DFT results

formula  space group  system  functional  result
tetragonal Li$_{2}$Ag$_{6}$Al  P4$_{2}$/mnm  (301) surface plane  r2SCAN meta-GGA  workfunction 4.16 eV
tetragonal HfTi$_{2}$Ge  P4$_{2}$/n  (110) surface plane  the study of adsorption in HSE06 (starting from r²SCAN's structures)  energy of hydrogen adsorption with the Heyd–Scuseria–Ernzerhof (HSE06) functional -1.213 eV